Calculated properties

Calculations on HfSiZr [P63/mmc] with r2SCAN yield a density of 8.904 g/cm³, a mean distance to the nearest neighbour of 2.776 Å, a lattice constant a of 4.751 Å, a lattice constant c of 5.683 Å and a mean distance from the Si site to its 11 nearest neighbours of 2.950 Å.

With r2SCAN, we obtain for CsPd2Rb3Te4 [C2] a density of 5.059 g/cm³, a mean distance to the nearest neighbour of 3.089 Å, a lattice constant a of 9.201 Å, a lattice constant b of 10.89 Å, a lattice constant c of 8.128 Å and a β of the conventional cell of 116.3 °.

With r2SCAN, we obtain for ZnCdSi2As4 [I-4] a density of 4.880 g/cm³, a mean distance to the nearest neighbour of 2.409 Å, a lattice constant a of 5.753 Å, a lattice constant c of 10.97 Å and a mean distance from the Zn site to its 4 nearest neighbours of 2.482 Å.

With r2SCAN, we obtain for NbRh2Zn [Fm-3m] a density of 10.32 g/cm³, a mean distance to the nearest neighbour of 2.669 Å, a lattice constant a of 6.164 Å and a mean distance from the Nb site to its 8 nearest neighbours of 2.669 Å.

With PBEsol, we obtain for Br3CsIn [Fm-3m] a density of 4.405 g/cm³, a mean distance to the nearest neighbour of 2.993 Å, a lattice constant a of 11.37 Å and a mean distance from the Br site to its first shell of neighbours of 2.700 Å.

With r2SCAN, we obtain for KNaCa2Cl2Br4 [Amm2] a density of 3.016 g/cm³, a mean distance to the nearest neighbour of 2.850 Å, a lattice constant a of 10.13 Å, a lattice constant b of 4.211 Å, a lattice constant c of 13.75 Å and a mean distance from K to its 8 nearest neighbours of 3.341 Å.

Calculations on L21 InPd2Sc with r2SCAN yield a density of 8.884 g/cm³, a mean distance to the nearest neighbour of 2.828 Å, a lattice constant a of 6.531 Å and a mean distance from the Sc site to its 8 nearest neighbours of 2.828 Å.

With r2SCAN, we obtain for In3Os [P42/mnm] a density of 9.761 g/cm³, a mean distance to the nearest neighbour of 2.674 Å, a lattice constant a of 7.033 Å, a lattice constant c of 7.356 Å and a mean distance from the Os site to its 9 nearest neighbours of 2.779 Å.

With r2SCAN, we obtain for AgPt2Zn [P4/mmm] (at 6 GPa) a density of 15.91 g/cm³, a mean distance to the nearest neighbour of 2.659 Å and a mean distance from the Pt site to its 12 nearest neighbours of 2.754 Å.

Calculations on BaGa2LaO6 [Fm-3m] with r2SCAN yield a density of 6.966 g/cm³, a mean distance to the nearest neighbour of 2.131 Å, a lattice constant a of 7.872 Å and a mean distance from the Ga site to its 6 nearest neighbours of 1.968 Å.

With PBEsol, we obtain for Ag2FeInO4 [C2/m] a density of 7.003 g/cm³, a mean distance to the nearest neighbour of 2.060 Å, a lattice constant a of 5.512 Å, a lattice constant b of 3.125 Å, a lattice constant c of 12.40 Å and a β of the conventional cell of 90.10 °.

With PBEsol, we obtain for BaGe16Sr7 [Pm] a density of 5.036 g/cm³, a mean distance to the nearest neighbour of 2.784 Å, a lattice constant a of 8.748 Å, a lattice constant b of 6.517 Å, a lattice constant c of 11.06 Å and a β of the conventional cell of 90.19 °.

Calculations on AlCa2O6Ta [Fm-3m] with HSE06 yield a density of 5.662 g/cm³, a mean distance to the nearest neighbour of 2.051 Å, a lattice constant a of 7.666 Å and a mean distance from the Ca site to its 12 nearest neighbours of 2.711 Å.

With PBEsol, we obtain for BaRbSb [P63/mmc] a density of 4.817 g/cm³, a mean distance to the nearest neighbour of 3.540 Å, a lattice constant a of 5.803 Å, a lattice constant c of 8.146 Å and a mean distance from the Rb site to its 3 nearest neighbours of 3.350 Å.

Calculations on GeO6SnTi2 [Pm] with r²SCAN+rVV10 yield a density of 4.626 g/cm³, a mean distance to the nearest neighbour of 1.859 Å, a lattice constant a of 6.182 Å, a lattice constant b of 3.583 Å, a lattice constant c of 6.740 Å and a β of the conventional cell of 112.9 °.

Calculations on Al4GaNi [P4/mmm] with r2SCAN yield a density of 3.990 g/cm³, a mean distance to the nearest neighbour of 2.463 Å, a lattice constant a of 4.047 Å, a lattice constant c of 6.006 Å and a mean distance from the Ga site to its 8 nearest neighbours of 2.613 Å.